Simulation summary

Within HSE06, SrNbNO2 (Ima2) is found to have a cell parameter a of 7.953 Å, a unit cell dimension b of 5.758 Å, a cell length c of 5.834 Å, a crystallographic density Dx of 5.632 g/cc and an average nearest-neighbor distance of 2.032 Å. Within PBEsol, CoFe2Ni (F222, No. 22) is found to have a crystallographic density Dx of 8.788 g/cc, an average nearest-neighbor distance of 2.453 Å and an average distance d_avg from Fe to the 12 nearest atoms of 2.484 Å. HfN6Nb2V3 (P312, No. 149) was studied in MACE-MPA-0 (machine-learned potential), where its elastic stiffness constant C44 equals 96.59 GPa, its Poisson's ratio from the Hill-averaged bulk and shear moduli equals 0.328, its polycrystalline P-wave velocity equals 7.196 km s⁻¹, its vt (polycrystal) equals 3.645 km s⁻¹ and its elastic Debye temperature θD equals 559.3 K. Within SCAN, ordered Ta0.5Nb1.5CN (P-6m2, No. 187) is found to have a density of states within about 0.2 eV of the Fermi energy of 0.393 states/eV per atom.